Compound & Space group & Case & Theory & E_surf [J m⁻²] \\
\hline
AuPt & R-3m & (10-10) surface, 5.7 Å slab & PBEsol & 1.6 \\